Task: estimate the rev-vdW-DF2 result for the reaction HCHO* → HCO* + H* on Mo(321) (remark: not checked against measurements).
Answer: reaction energy relative to isolated adsorbed species, without coadsorbate interactions -0.39 eV

Q: What does RPBE//rev-vdW-DF2 give for the reaction cyclo[C(CH2CH3)CH2CH2CH2CH]* → cyclo[C(CH2CH3)CH2CH2CHCH]* + H* on Si-terminated NiSi2(111) (remark: not checked against measurements)?
A: The reaction energy relative to isolated adsorbed species, without coadsorbate interactions is -0.18 eV.

Task: estimate the r2SCAN+rVV10 result for the reaction Si-O + H2 → Si-H + H-O of one molecule with one Si-O bond in SiO2 glass (representative scissile bond of 1.63 Å, attacked Si center 4-fold coordinated by O, departing O 2-fold by Si with a bond angle of 142°) (remark: this method missed its lab check on reaction energies; a learned potential made the glass).
Answer: reaction energy ΔE referenced to the isolated molecule and the bare glass, negative if favorable 1.38 eV

Task: estimate the RPBE//rev-vdW-DF2 result for the surface reaction CH3C(CH)C(CH3)CHO(ads) + O(ads) → CH3C(C)C(CH3)CHO(ads) + OH(ads) on Ru(10-15) (remark: not checked against measurements).
Answer: reaction energy relative to isolated adsorbed species, without coadsorbate interactions -0.41 eV

Task: estimate the optB88-vdW//rev-vdW-DF2 result for Al(CH3)2BrCl* + TaBr4* -> Ta(CH3)Br4* + Al(CH3)BrCl* on Al-terminated Al3Ta (110) (remark: this method puts whole depositions too far uphill).
Answer: reaction energy relative to isolated adsorbed species, without coadsorbate interactions 0.61 eV

Q: What does rev-vdW-DF2 give for the reaction MoH2Cp2* + H* → MoHCp2* + H2* on Si-terminated Mo3Si(110) (remark: this method puts whole depositions too far uphill)?
A: The reaction energy relative to isolated adsorbed species, without coadsorbate interactions is -0.30 eV.

Task: estimate the r2SCAN+rVV10//rev-vdW-DF2 result for MoCl2(ads) → MoCl(ads) + Cl(ads) on Si-terminated tetragonal MoSi2(112) (remark: this method puts whole depositions too far uphill).
Answer: reaction energy relative to isolated adsorbed species, without coadsorbate interactions -0.13 eV

Task: estimate the r2SCAN+rVV10//rev-vdW-DF2 result for the Ir(111)-mediated cleavage of adsorbed cyclo[CH(O)CHCHCHCH] into surface-bound C5H5 and O fragments (remark: not checked against measurements).
Answer: reaction energy relative to isolated adsorbed species, without coadsorbate interactions -0.50 eV

Q: What does optB88-vdW//r2SCAN+rVV10 give for the reaction MoCl4* + H2 → MoHCl3* + HCl on N-bound MoCl4 fragment from the reaction of MoCl5 with surface N-H (byproduct HCl) on amorphous Si3N4 having 4.3 NH2 and 4.3 NH per nm² (1.16 nm² periodic slab model) (remark: not checked against measurements; its edge-sharing tetrahedra may be unusually reactive; one patch of a glass that a learned potential made; the adsorbed by-product has given its proton to another atom; the precursor's own reaction is doubtful; the slab has a lower form)?
A: The energy change of reaction from isolated reactants to adsorbed products is 0.65 eV and the byproduct desorption energy, E_des is 0.42 eV.

Task: estimate the rev-vdW-DF2//r2SCAN+rVV10 result for the reaction O-H* + MgCp2 → O-Mg(C5H5)* + CpH (first ligand exchange) on OH/H-terminated Si(100)-(2×1) (one of each per dimer, all OH on the same side of the dimer row) (computational cell spanning 1.18 nm^2) (remark: not checked against measurements).
Answer: ΔE_rxn (separated reactants → separated products) -0.87 eV, net energy change for adsorption plus surface reaction, starting from separated reactants and excluding product desorption -0.93 eV and energy cost of releasing the product molecule from the surface into the gas phase 0.06 eV

Q: What does rev-vdW-DF2//r2SCAN+rVV10 give for the reaction O-H* + O-Hf(OH)3* → (O)2Hf(OH)2* + H2O (condensation; following O-H* + HfCl4 → O-HfCl3* + HCl and then O-HfCl3* + H2O → O-HfCl2(OH)* + HCl and then O-HfCl2(OH)* + H2O → O-HfCl(OH)2* + HCl and then O-HfCl(OH)2* + H2O → O-Hf(OH)3* + HCl; the grafted Hf is bonded to one O and two OH of the surface) on hydroxylated α-Al2O3(0001), with 15.3 bridging OH per nm² (1.37 nm² cell) (remark: not checked against measurements)?
A: The energy of reaction to the separated products is 1.56 eV, the ΔE_rxn (separated products, best site found) is 1.38 eV, the ΔE_rxn (adsorbed products, before desorption) is 0.26 eV and the E_des (product) is 1.30 eV.

Q: What does r2SCAN on r2SCAN+rVV10 geometries give for the reaction As-As + H2O → As-OH + H-As of one molecule with one As-As bond in As2Se3 glass (at one 2.55 Å bond picked as typical, with the attacked As bonded to 2 Se and 1 As, and the leaving As to 2 Se and 1 As at angles of 101° and 103° to the bond) (remark: the same calculation in r2SCAN+rVV10 missed its lab check on reaction energies; a learned potential made the glass; the attacked bond doesn't fully break)?
A: The reaction energy ΔE referenced to the isolated molecule and the bare glass, negative if favorable is 1.31 eV.